1. CuAu-type In0.5Ga0.5As, Be_Ga–H_i, In and Ga in alternate (001) planes (the real alloy is mostly random), charge 0, Cs symmetry: DFT-r2SCAN (remark: the cell may be too small) H–As bond length at the defect (64-site supercell, single k-point) 1.529 Å, Be–H bond length at the defect (64-site supercell, single k-point) 1.912 Å, total spin magnetic moment 0 μ_B